Formula	Symmetry	System	Theory	Result
magnesium nickel phosphide (MgNi5P)	P4/mmm, tetragonal	-	DFT-r2SCAN	average atomic basin volume of magnesium from Bader analysis 4.8 Å3; average atomic basin volume of nickel from Bader analysis 12.9 Å3; average atomic basin volume of phosphorus from Bader analysis 12.3 Å3
intermetallic Ti2Mn3Co	R-3m, rhombohedral	-	DFT-r2SCAN	unsigned quadrupole coupling constant (QCC) of Mn 30.1 MHz; position of the highest-frequency peak in the manganese NQR spectrum 9.02 MHz; cobalt electric field gradient (Vzz) -5.59 ×10²¹ V/m²; electric field gradient asymmetry η at the cobalt nucleus 0.00; unsigned quadrupole coupling constant (QCC) of Co 56.8 MHz; position of the highest-frequency peak in the cobalt NQR spectrum 12.2 MHz
intermetallic Co2ZrSn	P63/mmc, hexagonal	119Sn Mössbauer resonance	DFT-r2SCAN	Sn Mössbauer isomer shift with respect to CaSnO3 or SnO2 1.44 mm/s; quadrupole splitting (QS) at the Sn site -1.17 mm/s; tin electric field gradient (Vzz) 14.1 ×10²¹ V/m²; electric field gradient asymmetry η at the tin nucleus 0.01
cubic Laves phase SrIr2	-	-	DFT-r2SCAN	electron occupation of the 5d subshell per iridium atom 8.1; Ir 5d-band center vs. EF (occupied states) -2.43 eV
CuMn2(AsO4)2	P-1, triclinic	-	r²SCAN+U	average electron effective mass 5.80 m0
rubidium tungsten hydride (Rb3WH7)	Fmm2, orthorhombic	-	DFT-r2SCAN	W-projected spin moment magnitude from a calculation with spin-orbit coupling 0.56 μ_B
C20H10La2O18	P-1, triclinic	-	r²SCAN+rVV10	Pugh ratio (K/G) 2.58; longitudinal wave velocity 5.25 km/s; shear wave velocity 2.65 km/s; average elastic wave velocity vm 2.97 km/s; Debye temperature TD 401 K; minimum lattice thermal conductivity 1.2 W/(m·K)
KIrS2	R-3m	-	DFT-r2SCAN	average electron effective mass 0.45 m0